compound & case & theory & d$_{min}$(Al–S), q = +1 [Å] & displacement of Al from the lattice site in charge state +1 [Å] & d$_{min}$(Al–S), q = -1 [Å] & displacement of Al from the lattice site in charge state -1 [Å] \\
\hline
CdI2-type HfS$_{2}$ & substitutional aluminum on the hafnium site (AlHf) & hybrid DFT (HSE06) & 2.28 & 0.47 & 2.44 & 0.00 \\